crystal  space group  system  method  remark  result
rhombohedral BaTiO3  R3m  +1.6% biaxial strain in the (10-10) plane  WC  doubtful  hole effective mass (harmonic mean over directions) 1.305 m0
HgSiCSe  -  sheet  PBE  without LO-TO splitting  top zone-centre optical mode 753 cm-1
Y2NP  R-3m  -1.6% uniaxial strain along [1-100]  PET-OMAD-S (machine-learned potential)  -  V/N 18 Å3/atom
Cu2AuAl  F-43m  on the lattice of Cu2AuSn  PET-MAD-S 1.6 (machine-learned potential)  without LO-TO splitting  top zone-centre optical mode 167 cm-1
Ag3AuIn  R3m  +1.5% (0001) biaxial strain  PET-OMAD-S (machine-learned potential)  -  strain-induced change in total energy 3.022 meV per atom; average in-plane stress (σxx + σyy)/2 (tensile > 0) 1.801 GPa
Bi2Sb2Se3Te3  R3m  -1% biaxial strain in the (0001) plane  PBE+D3(BJ)  -  V/N 29 Å3/atom
SbScSe2Te  R3m  -  HSE06  -  computed minimum direct band gap 1.482 eV
CrMo7N8  Cm  -  PBE  -  cell length a 9.917 Å; b-axis length 5.716 Å; cell parameter along the c axis 5.598 Å; crystallographic density Dx 8.747 g cm⁻³; nearest-neighbor distance averaged over all atoms 2.119 Å; β angle of the conventional unit cell 90.07 degrees